First-principles data

## N2 adsorbed on Ru(0001) already carrying 4.9 C2H5 adsorbates per square nanometre, slab area 1.02 × 10⁻¹⁴ cm² per cell
RPBE//rev-vdW-DF2 results
remark: the same calculation in rev-vdW-DF2 missed its lab check on clean surfaces; the layer has a lower arrangement that the search missed; the search may have missed a lower arrangement of the layer
adsorption energy, with more negative values meaning stronger binding: -0.03 eV
weakening of adsorption relative to the clean surface (positive if weaker): 0.28 eV

## reaction Pt(CH3)2(cod)(g) + 10 (CH3)2NNH2(g) → Pt(s) + 10 CH3NCH2(g) + 10 HCN(g) + 19 H2(g), cod: 1,5-cyclooctadiene
CCSD(T) with measured sublimation enthalpies results
enthalpy change of the reaction at 298 K: 12.01 eV

## the aqueous cleavage of the Sn-O bond of Sn(CH3)(OH)2-OSn(OH)2CH3 (a cluster model of a tin-oxo resist) by NH3, 3 further explicit waters, etchant at 1 mol/L, a path on which the metal first binds the new group
ωB97M-V/SMD//B3LYP-D4 results
remark: this method missed its lab check; includes the metal's uptake of water; the metal may hold too few waters; forms with a further bridge, which can be much lower, were left out
electronic energy of the reactant complex relative to the isolated reactants: -96.5 kJ/mol
electronic energy ΔE of the first TS (formation of the tin-nitrogen bond) with the isolated reactants as zero: -67.3 kJ/mol
relative electronic energy of the intermediate with the bond uncleaved and a new ligand other than water at the metal center (separated reactants = 0): -107.8 kJ/mol
ΔE_elec of the Sn–O bond-breaking transition state TS2 vs. separated reactants: -88.0 kJ/mol
E_el(product complex) − E_el(separated reactants): -96.0 kJ/mol

## O interstitial near the interface of SiO2 on the (0001) and (000-1) faces of 4H-SiC, model 3, 0.7 Å into the amorphous SiO2 from interface 1, the Si face, (0001), of 4H-SiC against SiO2, bonded to 1 C + 1 Si at charge +2, bonded to 2 Si at charge -2
HSE06 results
remark: one site in one model; this method missed its lab check
effective U for charge state +1: -0.33 eV